LDA predicts that an SnS-type monolayer of SiGeTe2 (Si and Te above, Ge and Te below) (in a form that is relaxed from a start with the two planes slid opposite ways, and the metals close together between the chalcogens, on the polar form's lattice) (remark: not checked against measurements; the gap closes, so it's sensitive to the k-mesh) has an energy relative to the polar form of -117.70 meV per 4-atom cell.
r2SCAN+rVV10 gives the band of the O-H stretch of OH bonded to La (one mode per cell) at the reacting site after the step La-O-H* + HfCl4 → La-O-HfCl3* + HCl (earlier: LaCp3 binds at O-H and loses Cp as CpH, then H2O replaces the grafted group's Cp with OH, releasing CpH (twice)) on (101)-oriented alpha-cristobalite SiO2 with 4.9 Q3 Si-OH surface sites per nm² (cell area 1.6 nm²) (remark: such values missed their lab check in r2SCAN+rVV10; the product may have lower forms) a harmonic wavenumber of 3858 cm-1, an anharmonic wavenumber (Morse estimate) of 3672 cm-1 and a harmonic wavenumber with D in place of H of 2809 cm-1.
BEEF-vdW on rescaled rev-vdW-DF2 geometries predicts that outward diffusion of N at the Mo(100) surface (1.3 N atoms/nm², from its most stable site 2.15 to 4.3 Å deep to that up to 2.15 Å deep) (remark: the same calculation in rev-vdW-DF2 missed its lab check) has an overall barrier (without zero-point energy) of 0.90 eV.
r2SCAN ΔSCF on r2SCAN+rVV10 geometries gives a C atom (in C4H10Ga; bonded to 3 H and C; one of 2 alike) of reacted GaEt3 (split into C4H10Ga (on Ge) and C2H5 (on Ge)) on p(2×2) asymmetric-dimer reconstruction of clean Ge(100) (coverage 0.78 × 10¹⁴ cm⁻²) (remark: not checked against measurements; other products may be lower) a core-level C 1s binding-energy shift (relative to C bonded to 3 H and C in gaseous GaEt3) of -1.01 eV, an initial-state part of the C 1s shift (relative to C bonded to 3 H and C in gaseous GaEt3) of 0.64 eV and a final-state (screening) part of the C 1s shift (relative to C bonded to 3 H and C in gaseous GaEt3) of -1.65 eV.
LDA predicts that rock-salt MgO:B,Li with 1 B_Mg and 1 Li_Mg in 16 formula units (stress-free monoclinic Cm phase, most stable ordering found, pseudocubic frame with a ≤ b ≤ c) (remark: not checked against measurements; includes local shifts around the defects) has a mean polar displacement of Mg along a of 0.020 Å, a mean polar displacement of Mg along b of 0.020 Å, a mean polar displacement of Mg along c of 0.040 Å and an ionic polarization from formal charges of 24.9 μC/cm².
PBEsol on r2SCAN geometries gives an extra Ag atom in amorphous Mo2C (relaxed from the largest voids, mean over sites) (remark: the same calculation in r2SCAN missed its lab check; a learned potential made the glass; other atoms move most in some hops; single hops understate the barrier to diffusion) a barrier of the easiest single hop of 2.26 eV and a solution energy at the easiest hop's saddle (against bulk Ag) of 4.58 eV.
HSE06 gives an O vacancy near the interface of Hf0.5Zr0.5O2/SiO2 on Si(001) (1.1 Å into the amorphous Hf0.5Zr0.5O2 from interface 2, the first interface of SiO2 with Hf0.5Zr0.5O2, at a site bonded to 1 Hf + 2 Zr) (remark: one site in one model; a metastable level; not converged with the cell's size; a lower structure may be missing; this method missed its lab check; includes rebonding) a mass-weighted displacement ΔQ between the charge states (+2/+1) of 10.8 amu^½ Å.
r2SCAN+rVV10 gives the TiN/o-ZrO2/TiN stack in short circuit ((001)-oriented Pca2_1 film, Ti-terminated (111) electrodes) (8 cation planes thick, rock-salt TiN strained to fit the film, abrupt single-domain model, polarization counted from cubic fluorite, with 1/2 N added for each outermost cation at its top interface, at the bottom electrode) (remark: this method missed its lab check; a band edge is near the Fermi level in r2SCAN+rVV10, so carriers may spill into the film; electrons in the film probably pin an interface's barrier; includes any change in the interface's bonding) a change in the electron barrier on polarization switching (pointing away from the electrode minus toward it) of 0.67 eV.
PBEsol on HSE06 geometries predicts that a vacancy–Ti defect pair (VO–TiHf) in o-HfO2 in Pca2_1 (charge state -2, S = 1, O site with 4 Hf neighbors at 2.18 Å on average, approximate C1 symmetry) (remark: the electron may be partly the host's own) has a net spin on all the Hf atoms of 0.27 electrons, a net spin on all the O atoms of 0.31 electrons and a net spin on all the Ti atoms of 1.42 electrons.
HISS gives C on O's site with added H near the interface of amorphous Al2O3 on amorphous InGa3Zn2O8 (1.8 Å into the amorphous InGa3Zn2O8 from interface 1) (remark: one site in one model; includes a wider rearrangement of the stack; an unsure charge correction; its depth differs with its charge; not checked against measurements) a binding energy (positive if bound) relative to a free H atom (Fermi level at the CBM of amorphous InGa3Zn2O8) of 2.38 eV.
harmonic transition-state theory on RPBE//rev-vdW-DF2 gives the reaction Ru(Me-amd)2(CO)2* → Ru(Me-amd)(CO)2* + Me-amd* on Ru(10-15) precovered with 5.9 Al per nm² (1.69 nm² cell, Me-amd: N,N'-dimethylacetamidinate) (remark: DFT didn't follow the whole path; may be too fast, as any rise to the separated fragments isn't counted) a log10 of the forward rate constant in s⁻¹ (200 °C) of 13.0, a log10 of the forward rate constant in s⁻¹ (300 °C) of 13.1, a log10 of the forward rate constant in s⁻¹ (400 °C) of 13.1 and a log10 of the reaction probability per collision from the gas (300 °C) of -3.2.
r2SCAN on HSE06 geometries predicts that an Ir dopant on an In site (IrIn) in bixbyite In2O3 in Ia-3 (charge +2, spin 1, on the In site with 6 O at a mean 2.18 Å, about Ci symmetry, nucleus: O with 1 Ir at 2.02 Å and 3 In at 2.22 to 2.28 Å, 2.02 Å from the atom with the most spin, mean of 2 alike) (remark: in a test radical the isotropic part was over 25% off the all-electron value) has an isotropic ¹⁷O hyperfine coupling a of -1.76 MHz and an axial ¹⁷O hyperfine coupling b (A∥ = a + 2b) of -2.28 MHz.